1. Sr<sub>3</sub>Co<sub>2</sub>O<sub>4</sub>Cl<sub>2</sub>, slab model of the (101) surface, about 8 Å thick, with Mn for the outermost Co: DFT (r2SCAN) DOS near E<sub>F</sub> (about ±0.2 eV) 0.046 states/eV per atom, spin polarization around the Fermi energy 60.01 %, maximum local spin moment 4.301 μB